First-principles data

With r²SCAN, we obtain for the Hf₃Ga/HfO₂ interface (remark: a learned potential made the glass; this method failed a lab check: effective work function on HfO₂) an effective work function of 3.614 eV.

With r²SCAN, we obtain for crystalline TaWN2 on amorphous Al2O3 with 7 O/nm² between them (remark: a learned potential made the glass; this method failed its lab check) an effective work function of 5.123 eV.

With r²SCAN, we obtain for Cd3La on amorphous Al2O3 (remark: a learned potential made the glass; this method failed a lab check: effective work function on HfO₂) an effective work function of 3.621 eV.

With r²SCAN, we obtain for the crystalline HfWN₂/HfSiO₄ interface, with 4.5 interfacial O atoms per nm² (remark: a learned potential made the glass; this method failed its lab check) an effective work function of 4.425 eV.

Calculations on the crystalline W₃YC₄/Al₂O₃ interface, with 4.5 interfacial O atoms per nm² with r²SCAN (remark: a learned potential made the glass; this method failed its lab check) yield an effective work function of 4.134 eV.

Calculations on the crystalline Os/HfSiO₄ interface, with 7 interfacial O atoms per nm² with r²SCAN (remark: a learned potential made the glass; this method failed its lab check) yield an effective work function of 5.929 eV.

With r²SCAN, we obtain for the IrSi₃/Al₂O₃ interface (remark: a learned potential made the glass; this method failed a lab check: effective work function on HfO₂) an effective work function of 4.128 eV.

With r²SCAN, we obtain for the crystalline NbZr/ZrO₂ interface, with 4.5 interfacial O atoms per nm² (remark: a learned potential made the glass; this method failed its lab check) an effective work function of 3.516 eV.

Calculations on CuIr on amorphous ZrO2 with r²SCAN (remark: a learned potential made the glass; this method failed a lab check: effective work function on HfO₂) yield an effective work function of 4.297 eV.

Calculations on the HfRu/ZrO₂ interface with r²SCAN (remark: a learned potential made the glass; this method failed a lab check: effective work function on HfO₂) yield an effective work function of 3.870 eV.

With r²SCAN, we obtain for Hf3Sn on amorphous Al2O3 (remark: a learned potential made the glass; this method failed a lab check: effective work function on HfO₂) an effective work function of 3.692 eV.

Calculations on the crystalline RuTa/ZrO₂ interface, with 4.5 interfacial O atoms per nm² with r²SCAN (remark: a learned potential made the glass; this method failed its lab check) yield an effective work function of 4.121 eV.

Calculations on VSi3 on amorphous HfO2 with r²SCAN (remark: a learned potential made the glass; this method failed a lab check: effective work function on HfO₂) yield an effective work function of 4.010 eV.

Calculations on the V₃Mo/ZrO₂ interface with r²SCAN (remark: a learned potential made the glass; this method failed a lab check: effective work function on HfO₂) yield an effective work function of 3.961 eV.

With r²SCAN, we obtain for the largely disordered CaZr/HfO₂ interface, with 2 interfacial O atoms per nm² (remark: a learned potential made the glass; this method failed its lab check) an effective work function of 3.255 eV.

Calculations on Ru3Ag on amorphous ZrO2 with r²SCAN (remark: a learned potential made the glass; this method failed a lab check: effective work function on HfO₂) yield an effective work function of 4.190 eV.